- GeSi2 in P3m1: r²SCAN heat of formation 0.03 eV atom⁻¹
- ordered W₀.₂₅Mo₀.₇₅S₂ in P-6m2: PBE+D3(BJ) heat of formation -0.99 eV atom⁻¹
- Cd₂SnGeO₆ in R3: PBE heat of formation -1.29 eV atom⁻¹
- Pd2InSb in Pmma: MACE-MPA-0 (machine-learned potential) heat of formation -0.47 eV atom⁻¹
- Ba₄Zr₃SnO₁₂ in P4/mmm: revTPSS (remark: doubtful: it includes the strain energy of another functional's geometry) heat of formation -3.10 eV atom⁻¹
- SnZrBi₂Br₂, atomically thin sheet: MACE-MPA-0 (machine-learned potential) heat of formation -0.49 eV atom⁻¹
- lanthanum scandate (LaScO₃) in P3m1: RPBE (remark: doubtful: it includes the strain energy of another functional's geometry) heat of formation -3.13 eV atom⁻¹
- TlCN₂ in P6₃/mmc: optB88-vdW (remark: doubtful: it includes the strain energy of another functional's geometry) heat of formation 0.30 eV atom⁻¹
- InGaAl₂O₆ in Cm: MS2 (remark: doubtful: it includes the strain energy of another functional's geometry) heat of formation -2.44 eV atom⁻¹
- HfZrTiN₃ in C2/m: r²SCAN heat of formation -1.89 eV atom⁻¹
- TiHI in P63/mmc: PBEsol heat of formation -0.17 eV atom⁻¹
- MgInS₂I in P2/m: PBEsol heat of formation -0.73 eV atom⁻¹
- GaAlBN3 in P3m1: PBE heat of formation -0.70 eV atom⁻¹
- HfNb₂TaC₄ in R3m: r²SCAN heat of formation -0.85 eV atom⁻¹
- TiW₃CN₃ in P3m1: WC (remark: doubtful: it includes the strain energy of another functional's geometry) heat of formation -0.58 eV atom⁻¹
- ZrGeSi₂O₈ in P3m1: r²SCAN heat of formation -2.72 eV atom⁻¹
- LiFe₂Al₃O₈ in R3m: PBE+U heat of formation -2.69 eV atom⁻¹
- Ga₁₀P₈SbAs in Pm: PBE+D3 (remark: doubtful: it includes the strain energy of another functional's geometry) heat of formation -0.38 eV atom⁻¹
- In2Ga3B3N8 in Pm: LDA (remark: doubtful: it includes the strain energy of another functional's geometry) heat of formation -0.49 eV atom⁻¹
- MoVW₂Se₈ in P2/m: rev-vdW-DF2 heat of formation -0.45 eV atom⁻¹
- InH₂F in P4/mmm: SevenNet-0 (machine-learned potential) heat of formation -0.58 eV atom⁻¹
- PdCoSi in Amm2: PET-OMat-S (machine-learned potential) heat of formation -0.43 eV atom⁻¹
- ZnSc₂S₂Se₂ in Cmm2: LDA heat of formation -1.28 eV atom⁻¹
- NbW₃Se₈ in Pmm2: LDA (remark: doubtful: it includes the strain energy of another functional's geometry) heat of formation -0.66 eV atom⁻¹